DFT results

monolayer BiOBr on In(101) / r²SCAN+rVV10 with HSE06 band edges (remark: this method failed a lab check: a barrier's change between two contacts, against spectra) / electron Schottky barrier -0.505 eV
tetragonal NbAs(001) on top of monoclinic Sc₂Si₂O₇(010) / r²SCAN+rVV10 with HSE06 band edges (remark: this method failed a lab check: a barrier's change between two metals on one substrate) / electron Schottky barrier 3.50 eV / hole Schottky barrier 2.88 eV
monolayer PbI2 on CoSi2(110) / r²SCAN+rVV10 with HSE06 band edges (remark: this method failed a lab check: a barrier's change between two contacts, against spectra) / electron Schottky barrier 0.394 eV
monolayer BiOCl on Ni(100) / r²SCAN+rVV10 with HSE06 band edges (remark: this method failed a lab check: a barrier's change between two contacts, against spectra) / electron Schottky barrier -0.432 eV
film of CuZn(110) on berlinite-type AlPO₄(10−12) / r²SCAN+rVV10 with HSE06 band edges / electron Schottky barrier 3.24 eV
Au₃Zn on an In₂AsP(001) substrate / r²SCAN with HSE06 band edges (remark: this method failed its lab check) / electron Schottky barrier 0.05 eV
Zr2Pd on Ga2AsP(001) / r²SCAN with HSE06 band edges (remark: this method failed its lab check) / electron Schottky barrier 0.81 eV / hole Schottky barrier 0.99 eV
amorphous TiO₂/ML MoTe₂ / r²SCAN with hybrid band edges (remark: a learned potential made the glass; this method failed its lab check) / conduction band discontinuity (TiO₂ relative to MoTe₂) -0.154 eV
monolayer BiOCl on Pt(110) / r²SCAN+rVV10 with HSE06 band edges (remark: this method failed a lab check: a barrier's change between two contacts, against spectra) / electron Schottky barrier 0.045 eV
Fe(110) on Si3N4(10−10) (α-silicon nitride structure) / r²SCAN+rVV10 with HSE06 band edges / electron Schottky barrier 3.92 eV
hexagonal MoC(11-20) on top of trigonal SiO₂(10-10) / r²SCAN+rVV10 with HSE06 band edges (remark: this method failed a lab check: a barrier's change between two metals on one substrate) / electron Schottky barrier 3.13 eV / hole Schottky barrier 4.73 eV
rhombohedral Y₂C(0001) on top of cubic PbSe(100) / r²SCAN+rVV10 with HSE06 band edges (remark: this method failed a lab check: a barrier's change between two metals on one substrate) / electron Schottky barrier 0.17 eV / hole Schottky barrier -0.01 eV
Sm on a CdZnTe₂(001) substrate / r²SCAN with HSE06 band edges (remark: this method failed a lab check: a barrier's change between two contacts on one III–V crystal; this method failed a lab check: a barrier's change between two nitrides or other such compounds on Si or Ge; 4f levels left out) / electron Schottky barrier 0.18 eV
tetragonal Hf₂Si(001) on top of orthorhombic PbBr₂(100) / r²SCAN+rVV10 with HSE06 band edges (remark: this method failed a lab check: a barrier's change between two metals on one substrate) / electron Schottky barrier 1.09 eV
Zr on Ga2AsSb(110) / r²SCAN with HSE06 band edges (remark: this method failed a lab check: a barrier's change between two contacts on one III–V crystal; this method failed a lab check: a barrier's change between two nitrides or other such compounds on Si or Ge) / electron Schottky barrier 0.10 eV
P-62m TaN(10-10) on I-42m Cu2CdGeSe4(103) / r²SCAN+rVV10 with HSE06 band edges (remark: this method failed a lab check: a barrier's change between two metals on one substrate) / electron Schottky barrier 0.19 eV / hole Schottky barrier 0.62 eV
ZrSi on a Ga₂AsSb(110) substrate / r²SCAN with HSE06 band edges (remark: this method failed a lab check: a barrier's change between two contacts on one III–V crystal; this method failed a lab check: a barrier's change between two nitrides or other such compounds on Si or Ge) / electron Schottky barrier 0.06 eV / hole Schottky barrier 0.36 eV
W(100)–ML BiOBr interface / r²SCAN+rVV10 with HSE06 band edges (remark: this method failed a lab check: a barrier's change between two contacts, against spectra) / electron Schottky barrier -0.817 eV
film of Ni(111) on lithium niobate-type LiTaO₃(11−20) / r²SCAN+rVV10 with HSE06 band edges / electron Schottky barrier 1.48 eV
cubic HfN(100) on top of tetragonal BiOF(001) / r²SCAN+rVV10 with HSE06 band edges (remark: this method failed a lab check: a barrier's change between two metals on one substrate) / electron Schottky barrier 0.15 eV
tetragonal IrO₂(101) on top of cubic PbS(110) / r²SCAN+rVV10 with HSE06 band edges (remark: this method failed a lab check: a barrier's change between two metals on one substrate) / electron Schottky barrier 0.05 eV
TaN(10-10) (P-6m2) on top of cubic CsPbBr₃(100) / r²SCAN+rVV10 with HSE06 band edges (remark: this method failed a lab check: a barrier's change between two metals on one substrate) / electron Schottky barrier 0.77 eV / hole Schottky barrier 0.03 eV
Ni(111) on LaScO3(010) (orthorhombic perovskite structure) / r²SCAN+rVV10 with HSE06 band edges / electron Schottky barrier 3.09 eV
monoclinic TiO(20-1) on top of cubic CsPbBr₃(100) / r²SCAN+rVV10 with HSE06 band edges (remark: this method failed a lab check: a barrier's change between two metals on one substrate) / electron Schottky barrier 0.09 eV
amorphous Ti₀.₉Sr₀.₁O₁.₉/GaN / r²SCAN with hybrid band edges (remark: a learned potential made the glass; this method failed a lab check: barrier for electrons) / conduction band discontinuity (Ti₀.₉Sr₀.₁O₁.₉ relative to GaN) 0.726 eV
Bi(0001)–ML BiOCl interface / r²SCAN+rVV10 with HSE06 band edges (remark: this method failed a lab check: a barrier's change between two contacts, against spectra) / electron Schottky barrier -0.28 eV
Ir(111)–ML Bi₂Se₃ interface / r²SCAN+rVV10 with HSE06 band edges (remark: this method failed a lab check: a barrier's change between two contacts, against spectra) / electron Schottky barrier -0.767 eV
IrO₂(110)–ML Bi₂Te₃ interface / r²SCAN+rVV10 with HSE06 band edges (remark: the sheet didn't stay whole; this method failed a lab check: a barrier's change between two contacts, against spectra) / electron Schottky barrier -0.35 eV / hole Schottky barrier 0.788 eV
HfN(100)–ML Bi₂Te₃ interface / r²SCAN+rVV10 with HSE06 band edges (remark: this method failed a lab check: a barrier's change between two contacts, against spectra) / electron Schottky barrier -1.22 eV / hole Schottky barrier 1.658 eV
amorphous Al₀.₇Nb₀.₃O₁.₈/ML WS₂ / r²SCAN with hybrid band edges (remark: a learned potential made the glass; this method failed its lab check) / conduction band discontinuity (Al₀.₇Nb₀.₃O₁.₈ relative to WS₂) 0.901 eV
amorphous Nb₂Si₂O₉/Ge / r²SCAN with hybrid band edges (remark: a learned potential made the glass; this method failed its lab check) / conduction band discontinuity (Nb₂Si₂O₉ relative to Ge) 1.228 eV
Im-3m Cr(100) on Cm B4C(010) / r²SCAN+rVV10 with HSE06 band edges (remark: this method failed a lab check: a barrier's change between two metals on one substrate) / electron Schottky barrier 2.12 eV / hole Schottky barrier 1.66 eV